Calculated properties

| Formula | Symmetry | System | Theory | V/N [Å3/atom] |
|---|---|---|---|---|
| magnesium zinc oxide MgZnO2 | P3m1 | - | AM05 | 11.9 |
| tantalum molybdenum nitride TaMoN2 | Imm2 | uniaxially strained by -2.4% along [010] | PET-OMAD-S (machine-learned potential) | 10.1 |
| LaNi2Si2 | I4/mmm | - | DFT-PBE | 16.6 |
| lanthanum indium silicide La3InSi | Pm-3m | - | DFT-PBEsol | 35.4 |
| In4Ga2P3As3 | Cm | - | DFT-PBEsol | 24.9 |
| lanthanum yttrium ruthenium antimonide LaYRu4Sb4 | C2/m | uniaxially strained by -0.75% along [001] | MACE-MPA-0 (machine-learned potential) | 21.3 |
| hafnium niobium nitride HfNb2N3 | P-3m1 | under an applied pressure of 7.5 GPa | PET-OMAD-S (machine-learned potential) | 10.5 |
| gold cobalt indium sulfide AuCo4InS8 | F-43m | under an applied pressure of 4 GPa | PET-OMat-S+D3(BJ) (machine-learned potential) | 15.9 |